DFT results

tetragonal Be4CdTe5 in I-4m2, #119 was studied in LDA, where its formation energy per atom equals -0.32 eV atom⁻¹. tetragonal NaCaBN2 in I-4m2, #119 was studied in sX-LDA, where its calculated minimum vertical band gap equals 2.559 eV. Within r²SCAN, orthorhombic Ge2Si in Imm2, #44 (uniaxially strained by -1.5% along [001]) is found to have a calculated band-gap energy of 0.52 eV. Within PET-MAD-S 1.6 (machine-learned potential), rhombohedral YCu2Al in R-3m, #166 is found to have an isotropic shear modulus μ (Hill approximation) of 43.83 GPa, a VRH-averaged elastic modulus E of 110.7 GPa, a single-crystal elastic constant C11 of 173.6 GPa, a single-crystal elastic constant C12 of 54.35 GPa, a single-crystal elastic constant C13 of 54.70 GPa and a single-crystal elastic constant C33 of 78.42 GPa. Y2Sc2AlN5 in R3m (+2% uniaxial strain along [1-100], other dimensions held) was studied in HSE06, where its nearest-neighbor distance averaged over all atoms equals 2.274 Å, its shortest bond length from Sc to its first coordination sphere equals 2.268 Å and its maximum first-shell bond length around scandium equals 2.311 Å. Within SevenNet-l3i5 (machine-learned potential), monoclinic Rb2SrPb2Se4 in C2/m, #12 is found to have a V/N of 37.2 Å³ per atom. Within PBEsol, tetragonal RbKAgNbO4 in I-4, #82 (remark: doubtful: the cell and its end members may not have kept one structure) is found to have a mixing energy relative to K2AgNbO4 and Rb2AgNbO4 in the I-4 structure of 12.78 meV atom⁻¹. Within PBEsol, trigonal CsSnGaCl6 in P312, #149 is found to have an effective mass of electrons of 1.37 mₑ. rhombohedral Sr2AuZn in R3m, #160 was studied in r²SCAN+SOC, where its calculated band-gap energy equals 0.00 eV. Within RS-DDH, trigonal RbNa5P2 in P3m1, #156 is found to have a calculated minimum vertical band gap of 0.756 eV. tetragonal CsZn4BiAs2 in P4/mmm, #123 (at a pressure of 2 GPa) was studied in PET-OMAD-S (machine-learned potential), where its V/N equals 23.1 Å³ per atom. cubic ScAgCuMg in F-43m, #216 was studied in r²SCAN, where its calculated density equals 5.708 g/cm3, its nearest-neighbor distance averaged over all atoms equals 2.833 Å, its lattice constant a equals 6.543 Å and its Mg-site bond length averaged over the 8 nearest neighbours equals 2.833 Å. Within HLE17, tetragonal AlGa2PSb2 in I-4m2, #119 is found to have a harmonic average of the effective mass of holes over crystal directions of 0.133 mₑ. Within GFN1-xTB (tight binding), orthorhombic GaAl5P6 in C222, #21 is found to have a V/N of 21.6 Å³ per atom. Within PBEsol, tetragonal Ag2ZnSiTe4 in I-42m, #121 is found to have an isotropic shear modulus μ (Hill approximation) of 16.58 GPa, a VRH-averaged elastic modulus E of 44.81 GPa, a single-crystal elastic constant C11 of 62.61 GPa, a single-crystal elastic constant C12 of 41.74 GPa, a single-crystal elastic constant C13 of 44.14 GPa and a single-crystal elastic constant C33 of 67.97 GPa. Within r²SCAN, cubic Li2CdIn in F-43m, #216 is found to have a D(E) averaged from about 0.2 eV below to about 0.2 eV above EF of 0.249 states/eV per atom, an average electron speed at the Fermi level of 11.26 10⁵ m/s, a Drude ħω_p (rms average over x, y and z) of 6.751 eV and a (ρλ)_avg over directions of 12.67 10⁻¹⁶ Ω m².